Computed values

elemental ruthenium (space group P6_3/mmc), Ca substituting for Ru at the (10-11) coherent twin boundary
functional: RPBE on r2SCAN geometries
remark: not checked against measurements
segregation energy E_seg at the fault-plane site with the smaller atomic volume, negative if segregation is favourable: 0.208 eV
segregation energy at the lowest-energy site near the fault (negative = bound): -0.592 eV

copper (space group Fm-3m), iron on the copper sublattice at the γus configuration for (111) slip by 1/6[11-2]
functional: PBEsol on r2SCAN geometries
remark: not checked against measurements
E_seg at the site nearest the fault plane, negative for binding: 0.026 eV